Calculated properties

At the r2SCAN+rVV10 with HSE06 band edges level, body-centered tetragonal In(110) deposited on trirutile MgSb2O6(100), lattice match 2 (remark: this method failed a lab check: a barrier's change between two metals on one substrate) shows an electron barrier of 0.0730 eV and a hole barrier of 3.20 eV.

According to r2SCAN+rVV10 with HSE06 band edges, Fe(110) on an orthorhombic perovskite-type LaInO3(001) substrate has an electron barrier of 0.981 eV.

According to r2SCAN+rVV10 with HSE06 band edges, trigonal ZrTe2(0001) deposited on hexagonal AlN(10-10) (remark: this method failed a lab check: a barrier's change between two metals on one substrate) has an electron barrier of 3.90 eV and a hole barrier of 1.75 eV.

According to r2SCAN+rVV10 with HSE06 band edges, monoclinic Co2Al9(001) deposited on TiO2(110) (P4_2/mnm) (remark: this method failed a lab check: a barrier's change between two metals on one substrate) has an electron barrier of 0.384 eV and a hole barrier of 2.99 eV.

According to r2SCAN meta-GGA, InSn2ON3 (#166) has a bulk modulus of 173 GPa.

According to HSE06 + spin-orbit coupling, InAs/In0.1875Al0.8125Sb on AlAs0.25Sb0.75(001) has an electron barrier from the first layer into the second of 1.28 eV, a hole barrier from the first layer into the second of -0.393 eV, a calculated first layer's gap of 0.307 eV and a calculated second layer's gap of 1.20 eV.

At the r2SCAN meta-GGA level, TaRu2Zn (#225) (partner: sapphire(0001)) shows a work of adhesion to sapphire(0001) by r2SCAN of 1.29 J/m² and an energy of the interface with sapphire(0001) by r2SCAN of 3.03 J/m².

According to r2SCAN+rVV10 with HSE06 band edges, Pd(111) on a ZrO2(−111) (baddeleyite type) substrate has an electron barrier of 2.11 eV.

According to r2SCAN with HSE06 band edges, AlMo on amorphous Al2O3 (remark: a learned potential made the glass; doubtful) has a hole barrier of 4.66 eV.

At the r2SCAN+rVV10 level, cubic LaZn(110) on cubic CdF2(110) (remark: this method failed a lab check: work of separation) shows a work of separation of 2.31 J/m².

According to r2SCAN+rVV10 with HSE06 band edges, cubic InP(110) with a trigonal SiO2(01-11) overlayer has a valence offset (film less substrate) of -3.42 eV and a conduction offset (film less substrate) of 3.07 eV.

At the dielectric-dependent PBE0 level, Al0.8Hf0.2O0.97N0.42 on a 4H-SiC substrate (remark: a learned potential made the glass) shows a calculated insulator gap of 5.13 eV.